DFT results

| crystal | symmetry | case | method | ionization potential [eV] |
|---|---|---|---|---|
| PbSn$_{2}$O$_{3}$(010) slab | P2$_{1}$/m | 3.9 Å thick layer | DFT (PBEsol) | 4.99 |
| MgGeN$_{2}$(11$\bar{2}$0) slab | P3m1 | 9.6 Å thick layer | revPBE+D3(BJ) | 4.43 |